LuBiMg2O6 (P-1)
functional: r2SCAN
magnetic moment: 0.0 μB per atom